crystal  case  functional  In-Si distance [Å]  In-Cl distance (center to ligand) [Å]  Cl-In-Cl angle [degrees]  Cl-In-Si angle [degrees]
gaseous In(SiCl3)Cl2  name: dichloro(trichlorosilyl)indium  ωB97X-D3(BJ)  2.515  2.305  113  124